{"formula": "corundum (aluminum oxide)", "case": "W on the Al site (W_Al), charge state +3", "xc": "r2SCAN + T-matrix", "remark": "not checked against measurements; the defect's scattering is probably a little low; a weak resonance can come from the cell's size", "frequency of resonant phonon scattering [THz]": 3.4}
{"formula": "IGZO (InGaZnO4)", "sg": "P2/m", "case": "Li–N defect pair (Li_Zn–N_O), Ga and Zn ordered in rows, charge +3, C1 symmetry, atom: the defect's Li, with 2 O, 1 N and 1 Ga as neighbours", "xc": "DFT (r2SCAN)", "remark": "further local modes may be missing", "largest eigenvalue of the on-site force-constant matrix (all other atoms held fixed) [eV/Å²]": 11.0, "middle eigenvalue of the on-site force-constant matrix with all other atoms held fixed [eV/Å²]": 8.88, "minimum principal value of the onsite force-constant tensor Φii (all other atoms clamped) [eV/Å²]": 2.88}
{"formula": "gaseous MoCl2Br⁺", "case": "triplet, cation of: bromodichloromolybdenum", "xc": "ωB97X-D3(BJ)", "ZPE [eV]": 0.095}
{"formula": "the reaction Ru(C6H6)(chd)* → Ru(cyclo[CCHCHCHCHCH])(chd)* + H* on Ru(0001) precovered with 1.3 C6H6 per nm²", "case": "1.59 nm² cell, chd: 1,3-cyclohexadiene", "xc": "optB88-vdW//rev-vdW-DF2", "remark": "the same calculation in rev-vdW-DF2 missed its lab check on clean surfaces' barriers; the barrier may be too high, as the path starts above the reactants' lowest state; any barrier to entering the layer is left out", "apparent activation energy relative to the gas-phase reactant [eV]": -0.59}
{"formula": "InMe3 adsorbed on Si(100)-(2×1), with one NH2 and one H on each dimer, and every NH2 on the same side of the row", "case": "coverage 0.85 per nm², intact", "xc": "HSE06-D3//r2SCAN+rVV10", "remark": "not checked against measurements", "E_ads (negative for stable adsorption) [eV]": -1.00}
{"formula": "amorphous HfO2 with 6.7 OH per nm²", "case": "reaction C3H7O* + H* → iPrOH at a full inhibitor layer of isopropanol (bound by iPrOH + OH* → C3H7O* + H2O; 5.0 per nm²), 1.19 nm² cell", "xc": "transition-state theory on r2SCAN+rVV10", "remark": "this method missed its lab check on layers' densities and losses; one patch of a glass that a learned potential made", "Arrhenius activation energy of the forward reaction at 250 °C [eV]": 0.46, "decadic logarithm of the prefactor k0 (in s⁻¹) for the forward step at 250 °C": 13.2, "log10 of the first-order rate constant of the forward reaction in s⁻¹ at 250 °C": 8.8, "log10 of the back-reaction rate constant in s⁻¹ at 250 °C": 10.0, "EA (Arrhenius) for volatile product desorption at 250 °C [eV]": 0.92, "log10 of the frequency factor for desorption of the gaseous product in s⁻¹ at 250 °C": 17.6}
{"formula": "gas-phase reaction Sb(nPr)3 → Sb(nPr)2 + nPr", "xc": "ωB97M-V//PBE0-D3(BJ)", "BDE_298 [kJ/mol]": 237.0, "reaction free energy at 298 K and 1 bar [kJ/mol]": 176, "reaction free energy at 500 K and 1 bar [kJ/mol]": 133, "reaction free energy at 700 K and 1 bar [kJ/mol]": 90}
{"formula": "P21/c monoclinic phase of HfO2 with Mg dopants at 3.12% of cation sites and charge-neutralizing O vacancies at 1.56% of sites", "case": "Hf31MgO63 SQS supercell, one configuration, matched to the polar phase's (111) plane at +3% biaxial strain, own lowest-energy orientation", "xc": "HSE06 on r2SCAN+rVV10 geometries", "remark": "not checked against measurements", "ΔE relative to the polar Pca2_1 film [meV per formula unit]": -42.7}